Computed values

pristine (-111) facet of m-HfO2, C atom (bonded to O and Co) of intact adsorbed CoCp(CO)2, adsorbed at a surface density of 0.76 × 10¹⁴ per cm² by PBEsol ΔSCF on r²SCAN+rVV10 geometries (remark: not checked against measurements; less sure, as electrons probably drifted into a level that the hole pulls down) → core-level C 1s binding-energy shift (relative to C bonded to O and Co in gaseous CoCp(CO)2) -1.26 eV
α-cristobalite SiO2(101) with 4.9 single silanols per nm², C atom (in a molecule with no bond to the surface; bonded to O and Ru; one of 2 alike) of intact adsorbed RuCpEt(CO)2, coverage 0.61 per nm² by HSE06 ΔSCF on r²SCAN+rVV10 geometries (remark: not checked against measurements) → core-level C 1s binding-energy shift (relative to C bonded to O and Ru in gaseous RuCpEt(CO)2) 0.24 eV
monoclinic ZrO2(-111) hydroxylated to 4.5 bridged OH groups/nm², C atom (in C6H4N3; bonded to H and 2 C; one of 4 alike) of reacted benzotriazole (split into C6H4N3 (on Zr) and H (on O)), adsorbed at a surface density of 0.75 × 10¹⁴ per cm² by PBEsol ΔSCF on r²SCAN+rVV10 geometries (remark: not checked against measurements; other products may be lower) → core-level C 1s binding-energy shift (relative to C bonded to H and 2 C in gaseous benzotriazole, a mean over 4 such atoms) -1.02 eV
bare Ir(111) surface, C atom (in C6H5CoO; bonded to H, 2 C and Co; one of 5 alike) of the adsorbed product of the step CoCp(CO)2 → Co(C5H5)(CO)* + CO*, adsorbed at a surface density of 0.98 × 10¹⁴ per cm² by PBEsol ΔSCF on r²SCAN+rVV10 geometries (remark: not checked against measurements; the product may have lower forms) → core-level C 1s binding-energy shift (relative to C bonded to H, 2 C and Co in gaseous CoCp(CO)2, after adding the adsorbate-free surface's work function) -1.24 eV
α-Al2O3 with a hydroxylated (0001) facet carrying terminal OH at 5.1 nm⁻² and bridged OH at 5.1 nm⁻², C atom (in C9H17N2Zr; bonded to H, 2 C and Zr; one of 5 alike) of the adsorbed product of the step O-H* + ZrCp(NMe2)3 → O-Zr(C5H5)(NMe2)2* + HNMe2, adsorbed at a surface density of 0.73 × 10¹⁴ per cm² by PBEsol ΔSCF on r²SCAN+rVV10 geometries (remark: not checked against measurements; the product may have lower forms) → ΔBE(C 1s) vs. gas-phase ZrCp(NMe2)3 C bonded to H, 2 C and Zr 0.67 eV
SiO2 on a 4H-SiC(1-100) substrate, C atom (bonded to 1 H at 1.10 Å and 3 Si at 1.81 to 1.84 Å; bonded to the added H; 0.7 Å into the 4H-SiC from the interface) at interstitial H (charge -1; 1.7 Å into the 4H-SiC from the interface) in a stack by HSE06 ΔSCF (remark: atoms' shifts narrowly missed their lab check; one small model of the interface) → C 1s BE shift (reference: mean peak position inside defect-free 4H-SiC) -0.82 eV
Ru(0001) surface with a 1/4 ML p(2×2) oxygen adlayer in hcp hollow sites, C atom (in C2H6N; bonded to 3 H and N; C-N 1.46 Å) of the adsorbed product of the step Ti(NMe2)4 → Ti(NMe2)3* + NMe2*, adsorbed at a surface density of 0.99 × 10¹⁴ per cm² by PBEsol ΔSCF on r²SCAN+rVV10 geometries (remark: not checked against measurements; the product may have lower forms) → core-level C 1s binding-energy shift (relative to C bonded to 3 H and N in gaseous Ti(NMe2)4, a mean over 8 such atoms, after adding the adsorbate-free surface's work function) -0.06 eV
bare Cu(111), C atom (bonded to 3 H and N; one of 2 alike) of intact adsorbed AlH3(NEtMe2), coverage 1.14 per nm² by r²SCAN ΔSCF on r²SCAN+rVV10 geometries (remark: not checked against measurements; at best metastable, as a reacted form is lower; the hole is probably overscreened in this small cell; a charge-transfer final state, so the main line may lie higher) → core-level C 1s binding-energy shift (relative to C bonded to 3 H and N in gaseous AlH3(NEtMe2), after adding the adsorbate-free surface's work function) 0.01 eV, final-state (screening) part of the C 1s shift (relative to C bonded to 3 H and N in gaseous AlH3(NEtMe2), after adding the adsorbate-free surface's work function) -1.36 eV
bare Mo(110) surface, C atom (in C4H11NSi; bonded to 2 H, N and C) of reacted SiH3(NEt2) (split into C4H11NSi (on Mo) and 2 × H (on Mo)), adsorbed at a surface density of 0.89 × 10¹⁴ per cm² by r²SCAN ΔSCF on r²SCAN+rVV10 geometries (remark: not checked against measurements; other products may be lower) → core-level C 1s binding-energy shift (relative to C bonded to 2 H, N and C in gaseous SiH3(NEt2), after adding the adsorbate-free surface's work function) -0.89 eV, initial-state part of the C 1s shift (relative to C bonded to 2 H, N and C in gaseous SiH3(NEt2), after adding the adsorbate-free surface's work function) 1.29 eV, final-state (screening) part of the C 1s shift (relative to C bonded to 2 H, N and C in gaseous SiH3(NEt2), after adding the adsorbate-free surface's work function) -2.18 eV
wurtzite (B4) ZnO with a bare (10-10) surface, C atom (in C5H7O2; bonded to 3 H and C; one of 2 alike) of reacted acetylacetone (enol) (split into C5H7O2 (on Zn) and H (on O)), adsorbed at a surface density of 0.75 × 10¹⁴ per cm² by PBEsol ΔSCF on r²SCAN+rVV10 geometries (remark: not checked against measurements; other products may be lower) → ΔBE(C 1s) relative to the C bonded to 3 H and C in gaseous acacH, average of 2 such atoms -0.86 eV
amorphous Si3N4 slab terminated by NH2 (4.3 nm⁻²) and NH (4.3 nm⁻²), C atom (bonded to 3 H and N; C-N 1.46 Å) of intact adsorbed Zr(NMe2)4, adsorbed at a surface density of 0.86 × 10¹⁴ per cm² by r²SCAN ΔSCF on r²SCAN+rVV10 geometries (remark: not checked against measurements; one small patch, and a learned potential made the glass; the surface is metastable, as it has a lower form; partly dissociated, with a bond stretched by over 18%; a bond of the surface opens) → core-electron binding-energy shift, C 1s, relative to C bonded to 3 H and N in Zr(NMe2)4 gas, averaged over 8 such sites -1.79 eV, initial-state part of the C 1s shift (relative to C bonded to 3 H and N in gaseous Zr(NMe2)4, a mean over 8 such atoms) -0.64 eV, screening part of the C 1s XPS binding-energy shift relative to C bonded to 3 H and one N in gas-phase TDMAZ, averaged over 8 such atoms -1.15 eV
bare Co(0001) surface, C atom (bonded to H and 2 C, and to 3 Co of the surface) of intact adsorbed CoCp2, adsorbed at a surface density of 1.19 × 10¹⁴ per cm² by r²SCAN ΔSCF on r²SCAN+rVV10 geometries (remark: not checked against measurements; partly dissociated, with a bond stretched by over 18%; at best metastable, as a reacted form is lower) → work-function-corrected C 1s binding energy shift vs. C with 4 bonded H neighbours in CH4 vapour (Φ of the adsorbate-free surface added) -1.26 eV, carbon 1s chemical shift (initial-state part, relative to carbon bonded to 4 H in CH4 vapour, after adding the work function of the surface without adsorbates) 2.87 eV, final-state (FS) term of the C 1s CLS (ref. C bound to 4 H in CH4 gas, adsorbate-free surface WF added) -4.13 eV